Computed values

Cs2RbK2CuSb2 (space group R-3m), Sr substituting for Rb, 1 in 4 / LDA (remark: doubtful: the moment doesn't fit the electron count, so bands are partly filled on this k-mesh) / total magnetization of the cell: 0.750 μ_B / maximum atom-resolved spin moment: 0.259 μ_B
InGa<sub>2</sub>TeSe<sub>2</sub> (space group #156), Bi<sub>Te</sub> center (site 2 of 2), 1 out of 8 / rVV10 / substitutional energy: 1.33 eV
Sr<sub>2</sub>PbSnO (strontium lead tin oxide) (space group #123) / PBEsol / cell volume per atom: 25.6 Å^3/atom
wolframite-type magnesium wolframate (space group #13), Cd<sub>W</sub> center, 1 out of 4 / r2SCAN+rVV10 / substitutional energy: 12.33 eV
CaIrB (calcium iridium boride) (space group #12) / HISS / mean density of states in a window of roughly ±0.4 eV centred on E<sub>F</sub>: 0.189 states/eV per atom
CaLa<sub>2</sub>O<sub>4</sub> (calcium lanthanum oxide) (space group #227), neutral V<sub>La</sub> center, 28-atom cell, chemical potentials of the pure elements / PBEsol (remark: doubtful) / energy of formation: 11.60 eV
BaMgCu2 (space group P63/mmc), Mn substituting for Cu, 1 in 16 / MACE-MPA-0 (machine-learned potential) / substitutional energy: 1.15 eV
A15 Cr<sub>3</sub>Ru / r²SCAN / cell volume per atom: 12.1 Å^3/atom
intermetallic Zr<sub>2</sub>V<sub>3</sub>Pt (space group #194), (10-10) surface, 8.8 Å thick film / WC / mean density of states in a window of roughly ±0.2 eV centred on E<sub>F</sub>: 1.344 states/eV per atom
Pt4Pd3 (space group Immm), (100) surface, 4.1 Å film / LDA (remark: doubtful: it includes the strain energy of another functional's geometry) / surface energy γ: 2.70 J/m2
Pb<sub>2</sub>ZnSnTe<sub>4</sub> (lead zinc tin telluride) (space group #123) / PET-OMat-S (machine-learned potential) / cell volume per atom: 32.4 Å^3/atom
TaWMoN<sub>3</sub> (tantalum tungsten molybdenum nitride) (space group #143) / r2SCAN+rVV10+SOC / mean density of states in a window of roughly ±0.4 eV centred on E<sub>F</sub>: 0.573 states/eV per atom
intermetallic YCoSn (space group #62), (100) surface, 10.8 Å thick film / r²SCAN / average nearest-neighbor distance: 2.599 Å / slab thickness between the outermost nuclei: 10.57 Å / minimum atomic pair distance r<sub>min</sub>: 2.473 Å
intermetallic Ir<sub>2</sub>Al<sub>3</sub> (space group #164), neutral Ir<sub>i</sub> center, cell size N<sub>atoms</sub> = 45 / r2SCAN+SOC / mean density of states in a window of roughly ±0.4 eV centred on E<sub>F</sub>: 0.419 states/eV per atom
intermetallic CoNiZn<sub>2</sub> (space group #225), (110) surface, 8.0 Å thick film / PBEsol / calculated band gap: 0.00 eV
ErAl<sub>3</sub>C<sub>3</sub> (erbium aluminum carbide) (space group #194) / r²SCAN / mean density of states in a window of roughly ±0.4 eV centred on E<sub>F</sub>: 0.023 states/eV per atom / spin polarization near the Fermi level: 11.77 % / maximum atom-resolved spin moment: 2.961 μ_B
FeCo4Ni (space group P3m1), (11-20) surface, 3.7 Å film / r²SCAN (remark: doubtful: the cells may differ in a second way, such as a distortion that only some of them made, so their differences needn't come from the stated change) / mean density of states in a window of roughly ±0.2 eV centred on E<sub>F</sub>: 0.784 states/eV per atom / spin polarization near the Fermi level: -71.61 %
Nb<sub>3</sub>WSi<sub>2</sub>C<sub>6</sub> (space group #156), Ta<sub>Nb</sub> center (site 1 of 3), 1 out of 9 / r²SCAN / substitutional energy: -0.20 eV
Al<sub>6</sub>PAs<sub>5</sub> (space group #5), (100) surface, 17.9 Å thick film / r²SCAN / ionisation energy: 5.67 eV
intermetallic Zr<sub>3</sub>Rh<sub>2</sub>PdAl<sub>3</sub> (space group #189), (10-10) surface, 6.2 Å thick film / rev-vdW-DF2 / mean density of states in a window of roughly ±0.2 eV centred on E<sub>F</sub>: 0.986 states/eV per atom
Pd<sub>5</sub>BiSe (palladium bismuth selenide) (space group #123), Pb<sub>Bi</sub> center, 1 out of 4 / PET-OMAD-S (machine-learned potential) / substitutional energy: -0.14 eV
intermetallic Ir<sub>2</sub>RhCo<sub>3</sub> (space group #156), (11-20) surface, 6.6 Å thick film / PBEsol / surface energy γ: 2.82 J/m2
LuAgTe<sub>2</sub> (lutetium silver telluride) (space group #113) / HSE06 / calculated band gap: 1.45 eV
intermetallic Pt<sub>7</sub>Au<sub>2</sub> (space group #162) / vdW-DF-C09 (remark: doubtful: it includes the strain energy of another functional's geometry) / E<sub>form</sub>: 0.06 eV atom⁻¹
MgCdS<sub>2</sub> (magnesium cadmium sulfide) (space group #8), (010) surface, 4.1 Å thick film / HSE06 / surface energy γ: 0.42 J/m2
Zr<sub>2</sub>TiN<sub>2</sub> (zirconium titanium nitride) (space group #12) / PET-MAD-S 1.6 (machine-learned potential) / E<sub>form</sub>: -1.66 eV atom⁻¹
La<sub>6</sub>Co<sub>2</sub>N (lanthanum cobalt nitride) (space group #12), (110) surface, 14.9 Å thick film / HSE06 / E<sub>vac</sub> − E<sub>F</sub>: 2.51 eV
L10 NiFe, Bi<sub>Fe</sub> center, 1 out of 16 / r²SCAN / lattice constant a: 2.548 Å / cell length c: 3.564 Å / ⟨d<sub>NN</sub>⟩ (dopant site, 12-fold coordination): 2.646 Å / change in average atomic volume: 3.630 %
intermetallic Ba<sub>3</sub>Au<sub>4</sub>Cu<sub>2</sub> (space group #12), (010) surface, 9.2 Å thick film / HSE06 (remark: doubtful: it includes the strain energy of another functional's geometry) / surface energy γ: 0.63 J/m2
intermetallic Au<sub>4</sub>CuGa (space group #65), (100) surface, 8.3 Å thick film / HSE06 / E<sub>vac</sub> − E<sub>F</sub>: 4.75 eV
ZrNbN<sub>2</sub> (zirconium niobium nitride) (space group #186), neutral H<sub>i</sub> center, cell size N<sub>atoms</sub> = 32 / r²SCAN / mean density of states in a window of roughly ±0.4 eV centred on E<sub>F</sub>: 0.335 states/eV per atom
ThSb (space group Pm-3m), (110) surface, 13.5 Å film / v2-sregTM / calculated band gap: 0.00 eV